Compound  Symmetry  Case  Theory  Remark  Result
Al₃N₂As  R32, rhombohedral  -  HISS  -  calculated smallest direct gap 3.196 eV
Ga₂Al₄P₅As  P3m1, trigonal  -  r2SCAN+D3(BJ)  -  V/N 21 Å3/atom
Y₂MnAl₄Ge₂  I4/mmm, tetragonal  -  SevenNet-0 (machine-learned potential)  -  elastic constant C44 21.38 GPa; Poisson's ratio νH in the Hill approximation 0.365; longitudinal sound velocity vl (polycrystalline) 5.210 km/s; transverse sound velocity vt of the polycrystalline aggregate 2.402 km/s; θD from the mean sound velocity 301.3 K
SrCaY₂O₈  Cm, monoclinic  -  MACE-MPA-0 (machine-learned potential)  -  B0 85 GPa
MnCo2Ni  P4/mmm  -  r2SCAN+rVV10  not the ground state; doubtful  V/N 10 Å3/atom
NiZn₃  I4/mmm, tetragonal  on the lattice of NiAu3  DFT-PBEsol  doubtful: the average over energy may be far from the value at the Fermi level itself, and can even change the other way  average DOS within approximately ±0.2 eV of the Fermi level 0.414 states/eV per atom
Ba₄Hf₃RuO₁₂  P4/mmm, tetragonal  -  DFT-r2SCAN  -  unit cell dimension a 4.134 Å; c lattice constant 16.48 Å; ρ 8.121 g/cc; mean nearest-neighbour (NN) spacing 2.220 Å
Sn2P2O7  P21/c  on the lattice of Cu2P2O7  DFT-PBEsol  -  hole effective mass (harmonic mean over directions) 0.907 m_0